Calculated properties

We ran PBEsol on wurtzite AlN doped with La (16.7% of all cation sites), with the dopants restricted to alternating c-planes (σ = 0, Al40La8N48 supercell) and found that its static k value perpendicular to the c-axis at fixed strain is 12.28 and its c-axis static dielectric constant, strain-clamped is 12.46.

We ran CCSD(T)//ωB97X-D3(BJ) on gaseous MoBr(CO)3 (name: bromotricarbonylmolybdenum) (remark: not checked against measurements) and found that its ionization energy without geometry relaxation is 8.73 eV, its adiabatic ionization energy is 8.31 eV, its vertical electron affinity is 3.17 eV, its adiabatic electron affinity is 3.60 eV and its vertical detachment energy (VDE) of the anion is 3.91 eV.

When gaseous Fe(CO)4(NCMe) (name: (acetonitrile)tetracarbonyliron) is calculated with ωB97X-D3(BJ), the vibrational zero-point energy is 2.229 eV.

When interstitial C near the interfaces of SiO2 on 4H-SiC(0001) and (000-1) (interface 2, 4H-SiC (000-1) (C face)/amorphous SiO2, d = 4.5 Å into the SiO2, in the +2 charge state bonded to 1 O + 1 Si, in the -2 charge state to 1 O + 2 Si) is calculated with HISS (remark: one site in one model; shallow levels aren't counted; includes a wider rearrangement of the stack; probably a metastable form), the lowest-formation-energy charge state with the Fermi level at the valence band edge of 4H-SiC is 2 e and the equilibrium charge state at EF = EC in 4H-SiC is -1 e.

When an O atom (neighbours In at 2.12 Å (which has 5 O), In at 2.16 Å (5 O), In at 2.20 Å (4 O), In at 2.30 Å (6 O); 2.41 Å from the defect) at an O vacancy (charge +1; the missing O was bonded to 3 In and 1 Zn; nearest metals In at 1.8 Å, In at 2.2 Å, Zn at 2.2 Å, In at 2.8 Å and In at 3.6 Å) in amorphous indium zinc oxide with an atomic In:Zn ratio of 2:1 is calculated with r²SCAN (remark: a learned potential made the glass; it may ionize in a larger cell; this form is never the stable one in HSE06), the s-like net spin within the atom's PAW radius is 0.007 electrons and the on-site p spin magnetisation within the PAW radius is 0.043 electrons.

When the reaction TiCl3* → TiCl2* + Cl* on Si-terminated C54-TiSi2(111) is calculated with harmonic transition-state theory on optB88-vdW//rev-vdW-DF2 (remark: the same calculation in rev-vdW-DF2 missed its lab check on barriers; the saddle has no imaginary mode on a rigid slab; an earlier saddle may be higher; the saddle is mainly another motion than the bond's breaking), the log10 of the forward rate constant in s⁻¹ at 200 °C is 8.8, the log10 of the forward rate constant in s⁻¹ at 300 °C is 9.3, the log10 of the forward rate constant in s⁻¹ at 400 °C is 9.8 and the base-10 logarithm of the per-site reverse rate constant in s⁻¹ at 300 °C and unit coverages is 10.8.

When the removal of one fluorine atom from an isolated ZrF4(C2H4) molecule to leave ZrF3(C2H4) is calculated with B2GP-PLYP-D3(BJ)//ωB97X-D3(BJ) (remark: not checked against measurements), the bond dissociation energy (BDE) at 0 K is 6.02 eV.

When Ga/F co-substituted polar orthorhombic Hf0.5Zr0.5O2, Ga at 3.12% of the cation sublattice and F at 1.56% of the anion sublattice (stress-free, one SQS (Zr16Hf15GaO63F), homogeneous switching, polar layers become spacers and spacers become polar) is calculated with r²SCAN (remark: not checked against measurements; another path to the same state is lower), the switching barrier Eb is 67.0 meV per formula unit.

When the formation of CH3* and CH* from CH3CH* on the Mo/N-terminated (001) facet of β-phase Mo2N is calculated with rev-vdW-DF2 (remark: not checked against measurements), the surface reaction energy ΔE, each adsorbate in its own cell is -0.56 eV.

We ran HISS on the point defect Pt_Ga in ZB GaAs (spin state with total moment 0 μB for defect charge -1 and 1 μB for defect charge -2) (remark: the spin is unsure; a lower electronic state was found; such values missed their lab check) and found that its free-to-bound emission linewidth at 0 K (electron capture in charge state -1) is 0.10 eV.

When Zr on Al's site in YAG (Y3Al5O12) (Ia-3d) (on the 16a site with 6 O neighbours at a mean 1.92 Å) is calculated with r²SCAN, the r_min(Zr–O), charge state q = +1 is 2.07 Å, the Zr displacement from the ideal lattice site, charge state +1 is 0.00 Å, the r_min(Zr–O), charge state q = 0 is 2.09 Å and the Zr displacement from the ideal lattice site, charge state 0 is 0.00 Å.

We ran LC-ωPBE-D3(BJ)/SMD//B3LYP-D4 with no outer waters on the conversion of [Zr(OH)4(H2O)2] to [Zr(C3H2O4)(OH)2(H2O)3] in water with uptake of C3H4O4 and release of H2O (ligand, in any protonation state: malonate) (remark: not checked against measurements, and ωB97M-V/SMD's mean absolute error on binding constants is 8.1 log units) and found that its logarithmic equilibrium constant log K at 25 °C is 9.0.